{"formula": "Ac2CeRb3S6", "sg": "C2/m, #12", "xc": "r2SCAN+rVV10", "average Bader volume of Rb [Å^3]": 28.9, "average Bader volume of Ce [Å^3]": 21.0, "average Bader volume of Ac [Å^3]": 25.2, "average Bader volume of S [Å^3]": 36.7}
{"formula": "PtNi", "sg": "Cmm2, #35", "xc": "r2SCAN", "average Bader volume of Ni [Å^3]": 10.5, "average Bader volume of Pt [Å^3]": 16.0}
{"formula": "ScLiGe2O6", "sg": "P21/c, #14", "xc": "r2SCAN", "average Bader volume of Li [Å^3]": 3.3, "average Bader volume of Sc [Å^3]": 8.4, "average Bader volume of Ge [Å^3]": 7.7, "average Bader volume of O [Å^3]": 15.1}
{"formula": "Al5Ag7Y", "sg": "Imm2, #44", "xc": "r2SCAN", "average Bader volume of Y [Å^3]": 16.3, "average Bader volume of Ag [Å^3]": 21.3, "average Bader volume of Al [Å^3]": 12.1}
{"formula": "CaPd8Zn4", "sg": "I4/mmm", "xc": "r2SCAN", "average Bader volume of Ca [Å^3]": 12.9, "average Bader volume of Pd [Å^3]": 17.7, "average Bader volume of Zn [Å^3]": 11.7}
{"formula": "Ir2Sn3", "sg": "C2/c", "xc": "r2SCAN", "average Bader volume of Ir [Å^3]": 23.1, "average Bader volume of Sn [Å^3]": 20.9}
{"formula": "Al2AuBaSi", "sg": "I4mm, #107", "xc": "r2SCAN", "average Bader volume of Ba [Å^3]": 24.7, "average Bader volume of Au [Å^3]": 33.9, "average Bader volume of Al [Å^3]": 10.7, "average Bader volume of Si [Å^3]": 29.0}
{"formula": "Fe2MnSi", "sg": "Fm-3m", "xc": "r2SCAN", "average Bader volume of Fe [Å^3]": 11.0, "average Bader volume of Mn [Å^3]": 9.5, "average Bader volume of Si [Å^3]": 11.7}